Calculated properties

crystal & symmetry & system & functional & remark & result \\
\hline
Na3InPu3Se8 & R-3m & - & r2SCAN+rVV10 & - & ΔE_f -1.50 eV/atom \\
Zn6AuPtBa2 & Fm-3m & - & DFT-r2SCAN & - & 5p-projected electron count per Ba site in the occupied bands 6.0; barium 5p band centre (filled states only, Fermi level at zero) -14.42 eV; 5d-projected electron count per Pt site in the occupied bands 9.4; platinum 5d band centre (filled states only, Fermi level at zero) -3.93 eV; 5d-projected electron count per Au site in the occupied bands 9.7; gold 5d band centre (filled states only, Fermi level at zero) -5.59 eV \\
BiCrSe3O9 & P2_12_12_1 & - & r2SCAN+U & - & minimum Se–O interatomic distance 1.69 Å; minimum Cr–O interatomic distance 1.97 Å; minimum Bi–O interatomic distance 2.20 Å \\
C18H13AuFP & P-1 & - & r2SCAN+rVV10 & - & minimum C–H interatomic distance 1.08 Å; minimum C–F interatomic distance 1.36 Å; C–C nearest-neighbor distance 1.38 Å; minimum C–P interatomic distance 1.81 Å; minimum Au–C interatomic distance 2.06 Å \\
Os2BaP2 & I4/mmm & 189Os Mössbauer parameters & DFT-r2SCAN & - & Os Mössbauer isomer shift with respect to the ¹⁸⁹Ir source 0.61 mm/s \\
Ru2GeSb & Pmc2_1 & - & DFT-r2SCAN & - & 5s-projected electron count per Sb site in the occupied bands 1.5; antimony 5s band centre (filled states only, Fermi level at zero) -10.28 eV; 5p-projected electron count per Sb site in the occupied bands 3.1; antimony 5p band centre (filled states only, Fermi level at zero) -4.20 eV \\
C15H18O3S & P2_1 & - & r2SCAN+rVV10 shifted to the HSE06 gap & - & refractive index for 589 nm light polarised parallel to the b-axis 1.70; index of refraction at 589 nm approximately perpendicular to the bc-plane 1.75; index of refraction at 589 nm for light polarized 3° from the c-axis 1.79 \\
tricopper silicide (Cu3Si) & Pmmm & - & DFT-r2SCAN & - & stiffness coefficient c11 225 GPa; stiffness coefficient c12 132 GPa; stiffness coefficient c13 92.4 GPa; stiffness coefficient c22 207 GPa; stiffness coefficient c23 124 GPa; stiffness coefficient c33 290 GPa \\
MnZnKCl5 & C2/c & - & r2SCAN+U+rVV10 & - & hole effective mass m_h* at 3° from [001] 2.7 m_0; hole effective mass at 3° from the normal to the bc plane 29 m_0 \\
AgYSrF6 & P-31c & - & DFT-r2SCAN & - & incompressibility 52 GPa \\
Ga2Ni3Ca & P6/mmm & - & DFT-r2SCAN & metallic, and in good metals electrons carry most of the heat & electronic part of the thermal conductivity at 300 K derived from the electrical resistivity via the W–F law 67 W/m·K; bulk-to-shear modulus ratio 1.76; longitudinal sound velocity v_L 5.65 km/s; sound velocity v_T (shear mode) 3.21 km/s; average sound speed v_avg 3.57 km/s; Debye temperature (Θ_D) 433 K; minimum lattice thermal conductivity 1.1 W/m·K \\
hexagonal close-packed lead & - & - & DFT-r2SCAN & - & hyperbolic bandwidth 0.00 eV; mean ε2 over 800–2500 nm (interband only, no Drude term) 25 \\